Computed values

C2/m β-Ga2O3 with 1.67% P substitution on the Ga sublattice (6.3×10²⁰ dopants/cm³), neutral impurity under periodic boundary conditions, site surrounded by 4 O, site-symmetry group m (C_s), cell held at the undoped r2SCAN lattice, without spin-orbit coupling; TASK on r2SCAN geometries (remark: the same calculation in HSE06 missed its lab check); E_F relative to the VB edge 5.114 eV; shift of the absorption edge to higher energy 1.066 eV; electron conductivity effective mass 0.469 m₀; plasma energy E_p without background dielectric screening 1.93 eV
GaAlAs2 (space group P-4m2) in which Se replaces 1.56% of the As atoms (3.4×10²⁰ cm⁻³), ordered alloy, neutral dopants in a periodic supercell, undoped r2SCAN lattice parameters, without SOC; LAK on r2SCAN geometries (remark: the same calculation in HSE06 missed its lab check; the sampled k-points may miss some valleys); E_F relative to the VB edge 2.105 eV; shift of the absorption edge to higher energy 0.163 eV; electron conductivity effective mass 0.313 m₀; plasma energy E_p without background dielectric screening 1.23 eV
Ia-3 phase of In2O3 with hydrogen incorporated at 1.04% of its oxygen sites (4.8×10²⁰ dopants per cm³), without spin-orbit coupling, periodic arrangement of neutral dopant atoms, undoped bulk r2SCAN cell dimensions; LAK on r2SCAN geometries (remark: the same calculation in HSE06 missed its lab check); E_F relative to the VB edge 2.773 eV; shift of the absorption edge to higher energy 0.865 eV; electron conductivity effective mass 0.353 m₀; plasma energy E_p without background dielectric screening 1.37 eV
Ia-3 phase of In2O3 with titanium incorporated at 1.56% of its indium sites (4.8×10²⁰ dopants per cm³), ordered neutral dopants, site CN = 6 (O neighbors), undoped-host lattice (r2SCAN), site sym. 2, w/o SOC; DFT (r2SCAN) (remark: the same calculation in HSE06 missed its lab check; another form is close in energy, and other methods may prefer it); E_F relative to the VB edge 2.503 eV; shift of the absorption edge to higher energy 0.865 eV; electron conductivity effective mass 0.338 m₀; plasma energy E_p without background dielectric screening 1.39 eV
P6₃mc phase of InN with 1.39% of its nitrogen atoms replaced by oxygen (4.5×10²⁰ cm⁻³), without spin-orbit coupling, periodic arrangement of neutral dopant atoms, undoped bulk r2SCAN cell dimensions; LAK on r2SCAN geometries (remark: the same calculation in HSE06 missed its lab check); E_F relative to the VB edge 1.489 eV; shift of the absorption edge to higher energy 1.246 eV; electron conductivity effective mass 0.328 m₀; plasma energy E_p without background dielectric screening 1.37 eV
Ia-3 phase of In2O3 with tantalum incorporated at 1.56% of its indium sites (4.8×10²⁰ dopants per cm³), ordered neutral dopants, site CN = 6 (O neighbors), undoped-host lattice (r2SCAN), site sym. 2, w/o SOC; DFT (r2SCAN) (remark: the same calculation in HSE06 missed its lab check; another form is close in energy, and other methods may prefer it); E_F relative to the VB edge 2.856 eV; shift of the absorption edge to higher energy 1.223 eV; electron conductivity effective mass 0.395 m₀; plasma energy E_p without background dielectric screening 1.83 eV